HSE06 gives a Si vacancy with added 3 H near the interface of SiO2 on the polar faces of 4H-SiC (3.2 Å into the 4H-SiC from interface 1, the Si face, (0001), of 4H-SiC against SiO2) (remark: one site in one model; one charge is only metastable; this method missed its lab check) a transition level above valence band of 4H-SiC (+1/0) of -0.35 eV.